{"compound": "YRuZn4", "space_group": "F-43m", "method": "HSE06", "electronic DOS in a window of about ±0.2 eV centered on the Fermi energy [states/eV per atom]": 0.351, "Hill shear modulus [GPa]": 65.13, "Hill Young's modulus E_H [GPa]": 164.2, "elastic stiffness constant C11 [GPa]": 198.8, "elastic stiffness constant C12 [GPa]": 72.26, "elastic stiffness constant C44 [GPa]": 66.41}
{"compound": "monoclinic BaAl4O7", "space_group": "#15", "method": "HSE06", "d_min(Al–first shell) [angstrom]": 1.722, "longest Al–neighbour distance in the first coordination sphere [angstrom]": 1.810}
{"compound": "trigonal LaLuAl2O6", "space_group": "#164", "system": "at 15 GPa", "method": "HSE06", "cell volume per atom [Å³/atom]": 11.5}
{"compound": "tetragonal NbCoSe2", "space_group": "#115", "system": "+3.6% biaxial strain in the (001) plane, other dimensions held", "method": "HSE06", "net spin moment [μB per atom]": 0.14}
{"compound": "tetragonal V2Pt3Zn", "space_group": "#123", "system": "-1.6% biaxial strain in the (110) plane", "method": "rMS-RPBEl", "computed band gap [eV]": 0.00}
{"compound": "trigonal LaScCu2O4", "space_group": "#164", "method": "SCAN", "effective mass of electrons [m_e]": 1.01}
{"compound": "Ta4AuC2As", "space_group": "P-6m2", "method": "r2SCAN", "remark": "doubtful: the average over energy may be far from the value at the Fermi level itself, and can even change the other way", "electronic DOS in a window of about ±0.2 eV centered on the Fermi energy [states/eV per atom]": 0.321}
{"compound": "Ba5Ga5Ge", "space_group": "P-6m2", "method": "PET-OMAD-S (machine-learned potential)", "elastic stiffness constant C44 [GPa]": 14.38, "Voigt-Reuss-Hill Poisson ratio ν_VRH": 0.255, "polycrystalline longitudinal sound velocity [km/s]": 3.079, "transverse acoustic velocity v_T in polycrystalline form [km/s]": 1.765, "Θ_D (elastic) [K]": 190.5}